DFT results

compound	space group	measured	functional	remark	ΔH_f [eV atom⁻¹]
Sn3GeTe8	P2/m	-	r2SCAN+rVV10	doubtful: it includes the strain energy of another functional's geometry	-0.09
LiCuBi2S6	R3	-	DFT (PBEsol)	-	-0.19
B1 sodium chloride	-	formation enthalpy = -411.4 kJ/mol (298 K)	SevenNet-l3i5 (machine-learned potential)	-	-1.85
O6Ti2Zr	C222	-	PW91	doubtful: it includes the strain energy of another functional's geometry	-3.12
LaBi2Pb	P4/mmm	-	DFT (PBEsol)	-	-0.58
RuCo2Cu	Cm	-	SevenNet-0 (machine-learned potential)	-	0.18
S6SnSr2V	P-3m1	-	DFT (PBEsol)	-	-1.09
ordered Sn0.25Ge0.75Se0.75Te0.25	Pm	-	SCAN	doubtful: it includes the strain energy of another functional's geometry	-0.17